Computed values

PBEsol+D3 gives LiAg3I4 (space group I-42m) a formation energy per atom of -0.6 eV atom⁻¹. DFT (r2SCAN) gives tetragonal LaLuO8V2 (space group I-4m2) a formation energy per atom of -3.2 eV atom⁻¹. hybrid DFT (HSE06) predicts that tetragonal Au2GaMg (space group P4/mmm) has a formation energy per atom of -0.4 eV atom⁻¹. PET-OMat-S (machine-learned potential) gives La2ScIn3Te6 (space group Cm) a formation energy per atom of -1.0 eV atom⁻¹. optB86b-vdW gives monoclinic CN2TiW2 (space group Cm) (remark: doubtful: it includes the strain energy of another functional's geometry) a formation energy per atom of -0.9 eV atom⁻¹. DFT (r2SCAN) gives tetragonal Bi2Mg4RbSb (space group P4/mmm) a formation energy per atom of -0.5 eV atom⁻¹. SCAN gives cubic C3Y4 (space group I-43d) (remark: doubtful: it includes the strain energy of another functional's geometry) a formation energy per atom of -0.4 eV atom⁻¹. hybrid DFT (HSE06) predicts that cubic CoV (space group Pm-3m) has a formation energy per atom of -0.3 eV atom⁻¹. DFT (r2SCAN) predicts that Sc2NS (space group R3m) has a formation energy per atom of -2.1 eV atom⁻¹. RPA@r²SCAN gives Ba2SrAs2 (space group P-3m1) (remark: doubtful: it includes the strain energy of another functional's geometry) a formation energy per atom of -1.2 eV atom⁻¹. SOGGA11 gives TaAg2Ga3 (space group P4mm) a formation energy per atom of 0.1 eV atom⁻¹. r²SCAN+rVV10 gives cubic InNi4Zr (space group F-43m) a formation energy per atom of -0.4 eV atom⁻¹. DFT (r2SCAN) gives trigonal Ba2F2S (space group P-3m1) a formation energy per atom of -3.5 eV atom⁻¹. DFT (LDA) predicts that hexagonal AlCsSi (space group P63/mmc) has a formation energy per atom of 0.0 eV atom⁻¹. DFT (r2SCAN) gives triclinic BeCd2S4Se2Zn3 (space group P1) a formation energy per atom of -0.9 eV atom⁻¹. AM05 predicts that cubic AlTaTiW (space group F-43m) (remark: doubtful: it includes the strain energy of another functional's geometry) has a formation energy per atom of -0.2 eV atom⁻¹. PET-OMat-S (machine-learned potential) gives tetragonal LiS2Y (space group I-42d) a formation energy per atom of -1.7 eV atom⁻¹. PET-OMat-S (machine-learned potential) gives cubic Co7Ga (space group Fm-3m) a formation energy per atom of 0.0 eV atom⁻¹. PET-OMat-S (machine-learned potential) gives tetragonal BiHfMg (space group P4/nmm) a formation energy per atom of -0.2 eV atom⁻¹. RPA@r²SCAN gives rhombohedral NPtTi2 (space group R-3m) a formation energy per atom of -1.3 eV atom⁻¹. DFT (r2SCAN) predicts that tetragonal LaSc2Zn (space group P4/mmm) has a formation energy per atom of -0.2 eV atom⁻¹. r²SCAN+D3(BJ) gives V2S5 (space group C2/c) a formation energy per atom of -0.9 eV atom⁻¹. mBEEF predicts that hexagonal B6Ta2Ti (space group P6/mmm) has a formation energy per atom of -0.8 eV atom⁻¹. r²SCAN+SOC predicts that monoclinic AsGa5Sb4 (space group Cm) (remark: doubtful: it includes the strain energy of another functional's geometry) has a formation energy per atom of -0.3 eV atom⁻¹.